Computed values

compound & space group & case & theory & remark & result \\
\hline
loss of one H atom from adsorbed CH3CH2OH to the Ru(0001) surface, leaving CH2CH2OH* and H*, at a PF3 precoverage of 2.9 per nm² & - & surface cell area 1.02 nm² & harmonic transition-state theory on optB88-vdW//rev-vdW-DF2 & the same calculation in rev-vdW-DF2 missed its lab check on clean surfaces' barriers; any barrier to entering the layer is left out & log10 of the reactive sticking coefficient at 300 °C, neglecting site blocking by the layer -0.6 \\
CaMgSi2O6 with an amorphous structure & - & reaction Si-O + NH3 → Si-NH2 + H-O of one molecule with one Si-O bond, at one 1.62 Å bond picked for a low transition state, with the attacked Si bonded to 4 O, and the leaving O to 1 Si, 2 Mg and 1 Ca at angles of 77°, 96° and 147° to the bond & transition-state theory on r2SCAN+rVV10 & not checked against measurements; a learned potential made the glass; other bonds change too; the search is unsure in glasses with a metal; the highest of 3 saddles; includes the molecule's move from another atom, where it may react more easily; rough, as the saddle's unstable mode wasn't resolved; the attacked bond doesn't fully break; no tunnelling or back reaction & log10 of the first-order rate constant in s⁻¹ at 400 °C for a molecule adjacent to the bond 1.9; log10 of the first-order rate constant in s⁻¹ at 900 °C for a molecule adjacent to the bond 6.7 \\
tetragonal rutile tin(IV) oxide & - & Sn vacancy defect next to a Ta atom occupying a Sn lattice site, ground-state structure at each charge state q & DFT-HSE06 & not checked against measurements & formation energy relative to the unstrained crystal at -1.5% hydrostatic volume strain, charge -3, Fermi energy at the valence band edge 142 meV; formation energy relative to the unstrained crystal at +1.5% hydrostatic volume strain, charge -3, Fermi energy at the valence band edge -164 meV; formation energy at -2% (001) biaxial strain relative to the unstrained crystal, charge state -3, Fermi level at the valence band maximum 335 meV; formation energy at +2% (001) biaxial strain relative to the unstrained crystal, charge state -3, Fermi level at the valence band maximum -396 meV; E_form(ε = -1%) − E_form(ε = 0), uniaxial σ ∥ [100], q = -3, E_F = E_V, lowest-energy orientation 43 meV; E_form(ε = +1%) − E_form(ε = 0), uniaxial σ ∥ [100], q = -3, E_F = E_V, lowest-energy orientation -35 meV \\
CH3OH* → CH2OH* + H*, Al/Cu-terminated θ-CuAl2(101) & - & - & RPBE//rev-vdW-DF2 & not checked against measurements & energy change of the surface reaction, each species adsorbed on its own 0.51 eV \\
HfO2 (monoclinic, (010) orientation) between TiN(001) electrode layers & - & O atom (bonded to 3 Hf at 2.08 to 2.16 Å and 1 Ti at 2.23 Å; 2.9 Å from the defect's centre; 2.2 Å into the monoclinic HfO2(010) from the electrode's outer plane) at an O vacancy (2.2 Å into the monoclinic HfO2(010) from the electrode's outer plane) in a stack & DFT-r2SCAN & one small model of the interface; the stack has a lower, rebuilt form & Bader partial charge q of oxygen (ground state) -1.38 e; electron gain Δn at the core-hole site (bands within ~1 eV of E_F) -0.01 \\
+3.0% biaxially strained clean GaAs(110) & - & reaction AsH3(g) → AsH2* + H* (dissociative adsorption; AsH2 goes to the Ga atom and H to the As atom) at two bonded surface atoms (bare Ga and bare As), 1.44 nm² surface cell & r2SCAN+rVV10 & - & zero-point vibrational energy (ZPVE) correction to the barrier height, measured from the adsorbed state -0.10 eV; zero-point correction to E_TS, with the separated reactants as the zero of energy -0.04 eV; ZPE contribution to the adsorption energy of the precursor state before reaction 0.06 eV; zero-point vibrational energy (ZPVE) correction to the reaction energy of the product relative to the separated reactants 0.03 eV \\
gaseous VCl3(SH) & - & name: trichloro(sulfanyl)vanadium & binary-encounter-Bethe (BEB) theory on G0W0 levels//ωB97X-D3(BJ) & not checked against measurements & peak electron-impact TICS 17.5 Å²; electron energy at the ionization cross section maximum 70 eV \\
monoclinic zirconium(IV) oxide & P2_1/c, #14 & F at an interstitial site next to a Nb atom occupying a Zr lattice site, charge -1, spin 1/2, about C1 symmetry, nucleus: Nb with 7 O at 1.97 to 2.39 Å, part of the defect and with the most spin & r2SCAN on HSE06 geometries & transition-metal guests' couplings missed their lab check; much of the isotropic part may be the PAW potential's error; the PAW potential put a test molecule's isotropic part far off; the orbital term is left out, and may be large; in a test radical the isotropic part was over 25% off the all-electron value & isotropic hyperfine parameter a(⁹³Nb) -211 MHz \\